DFT results

B-doped Σ7 (21-30)[0001] symmetric tilt grain boundary of hcp Ru, 0.61 nm² per solute atom by GGA-PBEsol (remark: the same calculation in r2SCAN missed its lab check) => segregation energy from interstitial solution in bulk ruthenium to the energetically most favourable site (negative if bound) -2.08 eV